{"compound": "baddeleyite-type hafnium oxide", "system": "Hf-site Pd, charge +2, spin 1, about C1 symmetry, nucleus: O with 1 Pd at 2.00 Å and 2 Hf at 2.29 to 2.39 Å, with the most spin", "method": "HSE", "isotropic ¹⁷O hyperfine constant A_iso [MHz]": -31.5, "anisotropic ¹⁷O hyperfine coupling constant b (A∥ = a + 2b) [MHz]": -61.5, "electric quadrupole interaction constant eQV_zz/h of O-17 [MHz]": -11.7, "asymmetry parameter η": 0.77, "local spin population from Voronoi analysis [electrons]": 0.866, "spin-up minus spin-down s occupation in the atom's PAW sphere [electrons]": 0.014}
{"compound": "alpha-quartz silica", "system": "Si-site Sn paired with a Cu interstitial, charge +2, spin 1/2, about C1 symmetry, nucleus: O with 1 Si at 1.67 Å, 1 Cu at 1.87 Å and 1 Sn at 2.00 Å, 1.87 Å from the atom with the most spin", "method": "r2SCAN on HSE06 geometries", "remark": "in a test radical the isotropic part was over 25% off the all-electron value", "isotropic ¹⁷O hyperfine constant A_iso [MHz]": -34.5, "anisotropic ¹⁷O hyperfine coupling constant b (A∥ = a + 2b) [MHz]": -14.2}
{"compound": "zircon-type hafnium silicate", "system": "Si-on-Hf antisite paired with a Si-on-Hf antisite, charge +2, spin 1, about C1 symmetry, nucleus: O with 1 Si at 1.63 Å and 2 Hf at 2.12 to 2.33 Å, 4.45 Å from the atom with the most spin", "method": "DD-PBE0 on HSE06 geometries", "isotropic ¹⁷O hyperfine constant A_iso [MHz]": -5.73, "anisotropic ¹⁷O hyperfine coupling constant b (A∥ = a + 2b) [MHz]": -4.97, "electric quadrupole interaction constant eQV_zz/h of O-17 [MHz]": -2.62, "local spin population from Voronoi analysis [electrons]": 0.054}
{"compound": "monoclinic ZrO2", "space_group": "P21/c", "system": "Co on Zr's site, charge -2, spin 3/2, about C1 symmetry, nucleus: O with 3 Zr at 2.10 to 2.19 Å and 1 Co at 2.32 Å, 2.32 Å from the atom with the most spin", "method": "r2SCAN on HSE06 geometries", "remark": "in a test radical the isotropic part was over 25% off the all-electron value", "isotropic ¹⁷O hyperfine constant A_iso [MHz]": -9.63, "anisotropic ¹⁷O hyperfine coupling constant b (A∥ = a + 2b) [MHz]": -1.90}
{"compound": "α-Al2O3", "space_group": "R-3c", "system": "Ge on Al's site next to interstitial O, charge 0, spin 1/2, about C1 symmetry, nucleus: O with 1 Ge at 1.84 Å, 1 O at 1.85 Å and 2 Al at 1.90 to 2.02 Å, part of the defect, 1.85 Å from the atom with the most spin", "method": "PBEsol on HSE06 geometries", "remark": "this charge is never the stable one", "isotropic ¹⁷O hyperfine constant A_iso [MHz]": -51.2, "anisotropic ¹⁷O hyperfine coupling constant b (A∥ = a + 2b) [MHz]": -72.6, "electric quadrupole interaction constant eQV_zz/h of O-17 [MHz]": 4.80, "local spin population from Voronoi analysis [electrons]": 0.415}
{"compound": "HfZrO4", "space_group": "Pc", "system": "Al on Hf's site next to Ti on Hf's site, polar orthorhombic phase, Hf and Zr in alternate (001) planes, charge -2, spin 1/2, about C1 symmetry, nucleus: O with 2 Zr at 2.09 to 2.22 Å, 1 Al at 2.10 Å and 1 Ti at 2.12 Å, 2.12 Å from the atom with the most spin", "method": "DD-PBE0 on HSE06 geometries", "isotropic ¹⁷O hyperfine constant A_iso [MHz]": 2.35, "anisotropic ¹⁷O hyperfine coupling constant b (A∥ = a + 2b) [MHz]": -2.12, "local spin population from Voronoi analysis [electrons]": 0.017}
{"compound": "zirconium silicate (ZrSiO4)", "space_group": "I4_1/amd, no. 141", "system": "H interstitial, charge 0, spin 1/2, about C1 symmetry, nucleus: O with 1 Si at 1.61 Å and 2 Zr at 2.19 Å, 2.19 Å from the atom with the most spin", "method": "DD-PBE0 on HSE06 geometries", "remark": "this charge is never the stable one", "isotropic ¹⁷O hyperfine constant A_iso [MHz]": 5.02, "anisotropic ¹⁷O hyperfine coupling constant b (A∥ = a + 2b) [MHz]": -2.31, "local spin population from Voronoi analysis [electrons]": 0.047}
{"compound": "α-quartz GeO2", "space_group": "P3121", "system": "Al on Ge's site next to Si on Ge's site, charge 0, spin 1/2, about C1 symmetry, nucleus: O with 1 Si at 1.60 Å and 1 Al at 1.70 Å, 2.72 Å from the atom with the most spin", "method": "DD-PBE0 on HSE06 geometries", "remark": "HSE06, which gave the structure, may spread the hole too far", "isotropic ¹⁷O hyperfine constant A_iso [MHz]": -1.78, "anisotropic ¹⁷O hyperfine coupling constant b (A∥ = a + 2b) [MHz]": -4.86, "electric quadrupole interaction constant eQV_zz/h of O-17 [MHz]": -3.96, "local spin population from Voronoi analysis [electrons]": 0.025}
{"compound": "c-indium oxide", "system": "In-site Tc, charge +1, spin 3/2, on the In site with 6 O at a mean 2.18 Å, about S6 symmetry, nucleus: O with 4 In at 2.12 to 2.23 Å, 4.08 Å from the atom with the most spin, mean of 6 alike", "method": "DD-PBE0 on HSE06 geometries", "isotropic ¹⁷O hyperfine constant A_iso [MHz]": -1.88, "anisotropic ¹⁷O hyperfine coupling constant b (A∥ = a + 2b) [MHz]": -0.32, "electric quadrupole interaction constant eQV_zz/h of O-17 [MHz]": -1.26, "local spin population from Voronoi analysis [electrons]": 0.009}
{"compound": "beta-gallium oxide", "system": "Ga-site Al paired with Ga-site Mg, charge 0, spin 1/2, on the Ga site with 6 O at a mean 2.00 Å and the Ga site with 6 O at a mean 2.00 Å, about C1 symmetry, nucleus: O with 3 Ga at 1.84 to 1.96 Å, 3.05 Å from the atom with the most spin", "method": "HSE", "isotropic ¹⁷O hyperfine constant A_iso [MHz]": -3.54, "anisotropic ¹⁷O hyperfine coupling constant b (A∥ = a + 2b) [MHz]": -3.83, "electric quadrupole interaction constant eQV_zz/h of O-17 [MHz]": 4.71, "asymmetry parameter η": 0.43, "local spin population from Voronoi analysis [electrons]": 0.020, "spin-up minus spin-down s occupation in the atom's PAW sphere [electrons]": 0.001}
{"compound": "rock-salt magnesium oxide", "system": "Mg-site B paired with Mg-site Ti, charge -1, spin 1, about Cs symmetry, nucleus: O with 5 Mg at 1.98 to 2.06 Å, 4.7 Å from the atom with the most spin", "method": "r2SCAN on HSE06 geometries", "remark": "in a test radical the isotropic part was over 25% off the all-electron value", "isotropic ¹⁷O hyperfine constant A_iso [MHz]": -3.60, "anisotropic ¹⁷O hyperfine coupling constant b (A∥ = a + 2b) [MHz]": -0.65}
{"compound": "rutile TiO2", "space_group": "P42/mnm", "system": "Pt on Ti's site, charge +2, spin 1, about C1 symmetry, nucleus: O with 3 Ti at 1.91 to 2.00 Å, 2.77 Å from the atom with the most spin, mean of 2 alike", "method": "r2SCAN on HSE06 geometries", "remark": "in a test radical the isotropic part was over 25% off the all-electron value", "isotropic ¹⁷O hyperfine constant A_iso [MHz]": -1.51, "anisotropic ¹⁷O hyperfine coupling constant b (A∥ = a + 2b) [MHz]": -1.67}
{"compound": "wurtzite zinc oxide", "system": "O-site S paired with a Zn vacancy, charge +1, spin 1/2, about C1 symmetry, nucleus: O with 1 S at 1.63 Å and 2 Zn at 2.09 to 2.14 Å, 1.63 Å from the atom with the most spin", "method": "DD-PBE0 on HSE06 geometries", "isotropic ¹⁷O hyperfine constant A_iso [MHz]": -9.53, "anisotropic ¹⁷O hyperfine coupling constant b (A∥ = a + 2b) [MHz]": -16.4, "electric quadrupole interaction constant eQV_zz/h of O-17 [MHz]": -10.5, "local spin population from Voronoi analysis [electrons]": 0.087}